| compound | space group | system | functional | result |
|---|---|---|---|---|
| rhombohedral Fe3Au3O8 | R32 | -1% biaxial strain parallel to (0001) | GGA-PBE | a-axis lattice constant 7.747 Å; unit-cell parameter c 9.927 Å; density 8.558 g/cm3; ⟨dNN⟩ 1.907 Å; shortest Fe–X distance (X in the first shell) 1.827 Å; maximum first-shell Fe–neighbour separation r_max 1.926 Å |
| orthorhombic WMo2Si6 | C222 | uniaxial strain ε = +1% along [100] | GGA-PBEsol | a-axis lattice constant 4.623 Å; unit cell dimension b 7.915 Å; unit-cell parameter c 6.559 Å; density 7.532 g/cm3; ⟨dNN⟩ 2.547 Å; shortest Si–X distance (X in the first shell) 2.536 Å |
| HfFe5Sn2Ge2 | Cm | - | GGA-PBE | a-axis lattice constant 9.118 Å; unit cell dimension b 5.377 Å; unit-cell parameter c 7.170 Å; density 8.574 g/cm3; ⟨dNN⟩ 2.555 Å; β angle of the conventional unit cell 112.2 ° |
| Te2MoO9 | Cmmm | at 5 GPa | GGA-PBE | a-axis lattice constant 7.226 Å; unit cell dimension b 12.70 Å; unit-cell parameter c 3.789 Å; density 4.731 g/cm3; ⟨dNN⟩ 1.898 Å; average distance from the Te site to its 6 nearest neighbors 1.910 Å |
| tetragonal ordered Cd0.2Zn0.8S | I-4m2 | - | GGA-PBE | a-axis lattice constant 3.906 Å; unit-cell parameter c 27.89 Å; density 4.171 g/cm3; ⟨dNN⟩ 2.383 Å; shortest Cd–X distance (X in the first shell) 2.542 Å; maximum first-shell Cd–neighbour separation r_max 2.542 Å |
| La4Y2O9 | C2/m | at 15 GPa | GGA-PBEsol | a-axis lattice constant 12.87 Å; unit cell dimension b 3.752 Å; unit-cell parameter c 8.567 Å; density 7.154 g/cm3; ⟨dNN⟩ 2.264 Å; shortest La–X distance (X in the first shell) 2.281 Å |
| monoclinic ordered W0.5Mo1.5N | Cm | -4.5% biaxial strain parallel to (001) | r²SCAN | a-axis lattice constant 8.729 Å; unit cell dimension b 4.054 Å; unit-cell parameter c 8.657 Å; density 11.84 g/cm3; ⟨dNN⟩ 2.077 Å; shortest Mo–X distance (X in the first shell) 2.048 Å |
| orthorhombic Pt4Ni2Ge2Si | Amm2 | -1% biaxial strain parallel to (001) | GGA-PBEsol | a-axis lattice constant 3.475 Å; unit cell dimension b 10.98 Å; unit-cell parameter c 6.518 Å; density 14.30 g/cm3; ⟨dNN⟩ 2.402 Å; shortest Si–X distance (X in the first shell) 2.387 Å |